First-principles data

V_O near the interface of orthorhombic Hf0.5Zr0.5O2 with its (100) face on amorphous SiO2, site bonded to 2 Hf and 1 Zr, 3.0 Å on the orthorhombic Hf0.5Zr0.5O2 side of interface 2 by HISS (remark: one site in one model; shallow levels aren't counted) => stable charge state with the Fermi level at the VBM of orthorhombic Hf0.5Zr0.5O2 2 e, lowest-energy charge state with the Fermi level at the conduction-band minimum of orthorhombic Hf0.5Zr0.5O2 0.00 e